{"formula": "V3O (4 0 -1)", "sg": "C2/m, No. 12", "xc": "r2SCAN meta-GGA", "vacuum work function [eV]": 3.69}
{"formula": "Ni6GaTe8Br3 (0001)", "sg": "P-3m1, No. 164", "xc": "r²SCAN+rVV10", "vacuum work function [eV]": 6.02}
{"formula": "ScMoGaGe3 (1 0 0)", "sg": "C2, No. 5", "xc": "r2SCAN meta-GGA", "vacuum work function [eV]": 4.22}
{"formula": "Ti8CN2 (0 0 1)", "sg": "C2/m, No. 12", "xc": "r2SCAN meta-GGA", "vacuum work function [eV]": 4.22}
{"formula": "LiMnSe2", "sg": "I-42d", "case": "(103) surface", "xc": "r2SCAN meta-GGA", "vacuum work function [eV]": 5.23}
{"formula": "Y2Co2BeSi (0 1 1)", "sg": "C2/m, No. 12", "xc": "r2SCAN meta-GGA", "vacuum work function [eV]": 2.41}
{"formula": "ordered PtTe1.5S0.5 (0001)", "sg": "P-3m1, No. 164", "xc": "r²SCAN+rVV10", "vacuum work function [eV]": 4.41}
{"formula": "Zr2S (1 0 1)", "sg": "Pnma, No. 62", "xc": "r²SCAN+rVV10", "vacuum work function [eV]": 3.50}
{"formula": "AcRhSi3 (0 1 0)", "sg": "C2/m, No. 12", "xc": "r2SCAN meta-GGA", "vacuum work function [eV]": 3.78}
{"formula": "Sr3Ca2As3 (11-20)", "sg": "P63/mcm, No. 193", "xc": "r²SCAN+rVV10", "vacuum work function [eV]": 2.83}
{"formula": "Sm5ZrN6", "sg": "P63/mmc", "case": "(0001) surface", "xc": "r2SCAN meta-GGA", "vacuum work function [eV]": 3.47}
{"formula": "SrAgGa6 (1 1 2)", "sg": "P4/mmm, No. 123", "xc": "r2SCAN meta-GGA", "vacuum work function [eV]": 4.12}
{"formula": "Ti4Re3Pd", "sg": "P4/mmm", "case": "(312) surface", "xc": "r2SCAN meta-GGA", "vacuum work function [eV]": 3.94}
{"formula": "Y2Hf3 (1 0 0)", "sg": "Cmcm, No. 63", "xc": "r2SCAN meta-GGA", "vacuum work function [eV]": 2.72}
{"formula": "ZrSiO (1 0 1)", "sg": "P4/nmm, No. 129", "xc": "r2SCAN meta-GGA", "vacuum work function [eV]": 4.46}
{"formula": "TaNi4Be", "sg": "I4/mmm", "case": "(116) surface, no spin", "xc": "r2SCAN meta-GGA", "vacuum work function [eV]": 4.99}
{"formula": "CoAg6Al2 (1 0 9)", "sg": "I4/mmm, No. 139", "xc": "r2SCAN meta-GGA", "vacuum work function [eV]": 4.51}
{"formula": "Na2Sr5Ca4Sn3O4 (1 0 0)", "sg": "Cmmm, No. 65", "xc": "r²SCAN+rVV10", "vacuum work function [eV]": 3.00}
{"formula": "Ra2Pt", "sg": "P-3m1", "case": "(0001) surface", "xc": "r²SCAN+rVV10", "vacuum work function [eV]": 2.50}
{"formula": "Heusler Co2MnSn (2 1 0)", "xc": "r2SCAN meta-GGA", "vacuum work function [eV]": 4.22}
{"formula": "YC7 (0 0 1)", "sg": "C2/m, No. 12", "xc": "r²SCAN+D4", "vacuum work function [eV]": 3.31}
{"formula": "Co2HfGa", "sg": "Fm-3m", "case": "(331) surface", "xc": "r2SCAN meta-GGA", "vacuum work function [eV]": 3.83}
{"formula": "ScSiSb", "sg": "P4/nmm", "case": "(001) surface", "xc": "r2SCAN meta-GGA", "vacuum work function [eV]": 4.87}
{"formula": "PaNi5 (21-30)", "sg": "P6/mmm, No. 191", "xc": "r2SCAN meta-GGA", "vacuum work function [eV]": 3.92}